DFT results

Within TM, ZnMg2SSe2 in P3m1 (remark: doubtful: it includes the strain energy of another functional's geometry) is found to have a formation energy of -1.07 eV/atom. LuSbTe in I4/mmm was studied in rev-vdW-DF2, where its formation energy equals -0.93 eV/atom. MgBeHg2S4 in I-42m was studied in HSE, where its formation energy equals -0.75 eV/atom. Within GGA-PBEsol, K3Ag2AuCl6 in C2/m is found to have a formation energy of -1.13 eV/atom. KCdClBr2 in P21/m was studied in MACE-MPA-0 (machine-learned potential) (remark: doubtful: it relaxed to a cell whose proportions differ from the given one's by over 8%), where its formation energy equals -1.43 eV/atom. Within GGA-PBEsol, NiFe3Hf8 in P422 is found to have a formation energy of -0.25 eV/atom. Al2CuLiTe4 in I-4 was studied in optB88-vdW, where its formation energy equals -0.65 eV/atom. Within optB88-vdW, AlGa2As2P in Cm (remark: doubtful: it includes the strain energy of another functional's geometry) is found to have a formation energy of -0.43 eV/atom. Ti6CN5 in P-31m was studied in rSCAN, where its formation energy equals -1.70 eV/atom. Within r²SCAN, AlGa2Ti in I4/mmm is found to have a formation energy of -0.39 eV/atom. Within TPSS, BiAg3Se4 in P-43m is found to have a formation energy of -0.02 eV/atom. HgMgS2 in I41/amd was studied in MACE-MPA-0 (machine-learned potential), where its formation energy equals -0.66 eV/atom. Within LDA, PdSi2 in Fm-3m is found to have a formation energy of -0.28 eV/atom. BaMoSbO6 in P312 was studied in GGA-PBEsol, where its formation energy equals -2.09 eV/atom. Zn2SnTe2Se2 in P2 was studied in r2SCAN+D3(BJ)-ATM, where its formation energy equals -0.48 eV/atom. Within r2SCAN+SOC, AgAuCuSbTe4 in P222 (remark: doubtful: it includes the strain energy of another functional's geometry) is found to have a formation energy of 0.04 eV/atom.